Mg₂TiO₄ (magnesium orthotitanate) [C2/m, #12] by PET-OMAD-S (machine-learned potential) -> volume 11.6 Å³ per atom
ZrAuAl [P6₃/mmc, #194], uniaxial strain ∥ [112̄0]: -3% by r2SCAN (remark: without LO-TO splitting) -> highest-frequency Γ mode without LO–TO splitting 353 1/cm
SrAg₂Te₂ [P3̄m1, #164] by HSE06 -> calculated electronic band gap 1.73 eV
Mg2ZnSSe2 [P3m1], on the lattice of Cd2ZnSSe2 by M06-SX -> calculated lowest direct bandgap 2.855 eV
TiSn2 [I4/mcm] by PBEsol -> lowest q = 0 optical phonon frequency ν_opt (minus sign if imaginary) 75.55 1/cm
Sc₃RhAl₃Si₂ [P6̄2m, #189] by r2SCAN -> volume 17.0 Å³ per atom
Hg3Zn2Te5 [I-4m2], -2.4% uniaxial strain along [001] by BEEF-vdW -> energy difference ΔE with respect to the unstrained lattice 1.490 meV atom⁻¹, tension-positive uniaxial stress -0.550 GPa
Li₂MgGeTe₄ [I4̄, #82] by r²SCANh -> calculated electronic band gap 1.95 eV
TiTaNbC3 [P-3m1] by r2SCAN -> near-Fermi-level density of states (DOS, window half-width ≈ 0.4 eV) 0.306 states/eV per atom
Sr₆SeSTe₄ [C2/m, #12] by PBEsol -> polycrystalline longitudinal sound velocity 3.880 km s⁻¹, S-wave velocity of the polycrystalline material 2.260 km s⁻¹, Debye temperature from elastic constants 232.2 K
TiZr₂Ru [I4/mmm, #139] by PET-MAD-S 1.6 (machine-learned potential) -> stiffness matrix element C44 59.64 GPa, Voigt-Reuss-Hill Poisson ratio ν_VRH 0.298, polycrystalline longitudinal sound velocity 4.900 km s⁻¹, S-wave velocity of the polycrystalline material 2.626 km s⁻¹, Debye temperature from elastic constants 327.3 K
Pb2CdSnTe4 [R3m] by BLYP (remark: doubtful: it relaxed to a cell whose proportions differ from the given one's by over 8%) -> electron effective mass m* 0.22 m_0
Mg₂Pd₃Zn [P4/mmm, #123] by PBEsol -> lowest q = 0 optical phonon frequency ν_opt (minus sign if imaginary) 84.06 1/cm
RhAl₃ [Cmcm, #63] by HSE06 -> lowest q = 0 optical phonon frequency ν_opt (minus sign if imaginary) 122.1 1/cm
In₆AlN₇ [I4̄m2, #119] by PET-MAD-S 1.6 (machine-learned potential) (remark: without LO-TO splitting) -> highest-frequency Γ mode without LO–TO splitting 656 1/cm
BaTa₂O₆ (barium metatantalate) [C2/m, #12] by SevenNet-l3i5 (machine-learned potential) -> formation enthalpy -2.97 eV atom⁻¹
BaSr₅Si₂O₁₀ [Fmm2, #42] by PBEsol -> formation enthalpy -3.00 eV atom⁻¹
Na₃TeF [Pm3̄m, #221], pressurized to 4 GPa by HLE16 -> calculated electronic band gap 4.03 eV
Zn₂Ge₂P₃Bi [C2, #5] by HSE06 -> volume 22.5 Å³ per atom
AuPd [I4₁/amd, #141] by PBEsol (remark: without LO-TO splitting) -> highest-frequency Γ mode without LO–TO splitting 191 1/cm
IO₂F (iodyl fluoride) [Cc, #9], +2% biaxial strain parallel to (010) by DD-r²SCANH -> calculated electronic band gap 4.50 eV
Rb₄HgSb₂ [R3̄m, #166] by r2SCAN (remark: without LO-TO splitting) -> highest-frequency Γ mode without LO–TO splitting 187 1/cm
V3Cu2 [I4/mmm] by LAK -> near-Fermi-level density of states (DOS, window half-width ≈ 0.2 eV) 0.673 states/eV per atom
černýite (copper cadmium tin sulfide) by MACE-MPA-0 (machine-learned potential) -> formation enthalpy -0.42 eV atom⁻¹